Simulation summary

Sn4HfZr3S12 (#6) | B1WC | computed Eg 1.9 eV